DFT results

MgCd2ZnTe4(103) (space group I-42m, no. 121) by DFT (r2SCAN) → surface energy per unit area 0.45 J/m2
MgSi23(211) (space group Pm-3n, no. 223) by DFT (r2SCAN) → surface energy per unit area 1.03 J/m2